Computed values

Within PET-MAD-S 1.6 (machine-learned potential), CaGa2Te4 (P-42m) is found to have a Hill shear modulus of 4.12 GPa, a Hill-averaged Young's modulus of 11.79 GPa, an elastic stiffness constant C11 of 38.32 GPa, an elastic stiffness constant C12 of 33.50 GPa, an elastic stiffness constant C13 of 18.77 GPa and an elastic stiffness constant C33 of 36.44 GPa.

TaNbC2 (P-3m1) was studied in PET-MAD-S 1.6 (machine-learned potential), where its Hill shear modulus equals 113.6 GPa, its Hill-averaged Young's modulus equals 295.0 GPa, its polycrystalline Poisson's ratio ν (Hill average) equals 0.299, its longitudinal acoustic velocity (polycrystalline average) equals 6.466 km/s, its aggregate shear-wave velocity VS equals 3.463 km/s and its Debye temperature from elastic constants equals 489.0 K.

Rb2SeI6 (Fm-3m) was studied in vdW-DF-C09, where its Hill shear modulus equals 8.85 GPa, its Hill-averaged Young's modulus equals 23.15 GPa, its elastic stiffness constant C11 equals 27.04 GPa, its elastic stiffness constant C12 equals 16.70 GPa, its elastic stiffness constant C44 equals 12.68 GPa and its polycrystalline Poisson's ratio ν (Hill average) equals 0.308.

Within SevenNet-l3i5 (machine-learned potential), HfNbZn6 (P4/mmm) is found to have a Hill shear modulus of 40.39 GPa, a Hill-averaged Young's modulus of 108.8 GPa, an elastic stiffness constant C11 of 151.2 GPa, an elastic stiffness constant C12 of 102.1 GPa, an elastic stiffness constant C13 of 102.8 GPa and an elastic stiffness constant C33 of 153.0 GPa.